Compound & Case & Method & Remark & Isotropic ⁶⁹Ga hyperfine coupling a [MHz] & Axial ⁶⁹Ga hyperfine coupling b (A∥ = a + 2b) [MHz] \\
\hline
wurtzite gallium nitride & Fe-N pair ($\mathrm{Fe_{Ga}}$–$\mathrm{N_{i}}$), charge -1, spin 3/2, about Cs symmetry, nucleus: Ga with 4 N at 1.89 to 1.96 Å, 3.19 Å from the atom with the most spin, mean of 2 alike & DD-PBE0 on HSE06 geometries & the isotropic part lacks core polarization & 9.41 & -0.53 \\
monoclinic gallium oxide & Mn atom occupying a Ga lattice site ($\mathrm{Mn_{Ga}}$), charge -1, spin 5/2, on the Ga site with 6 O at a mean 2.00 Å, about Cs symmetry, nucleus: Ga with 4 O at 1.80 to 1.87 Å, 3.37 Å from the atom with the most spin, mean of 2 alike & r2SCAN on HSE06 geometries & the isotropic part lacks core polarization; in a test radical the isotropic part was over 25% off the all-electron value & 12.8 & 0.48 \\